Calculated properties

Q: What does r2SCAN + harmonic transition-state theory give for O migration by the interstitial mechanism in Ir (space group Fm-3m) (remark: this method missed its lab check on diffusivities; most of the impurity would be trapped at vacancies, so a measured diffusivity would be lower)?
A: The log₁₀[D(100 °C)/(m² s⁻¹)] is -40.2, the log₁₀[D(400 °C)/(m² s⁻¹)] is -25.0, the log₁₀[D(800 °C)/(m² s⁻¹)] is -18.0, the activation energy for diffusion from the Arrhenius slope at 400 °C is 2.53 eV and the log10 D$_{0}$ (D$_{0}$ in m²/s, T = 400 °C) is -6.1.

Task: estimate the ωB97X-D3(BJ) result for gaseous Ga(vinyl)⁺ (doublet, cation of: vinylgallium).
Answer: ZPVE 1.092 eV, harmonic wavenumber of the lowest-frequency vibration 203 cm^-1 and max. harmonic vib. freq. 3225 cm^-1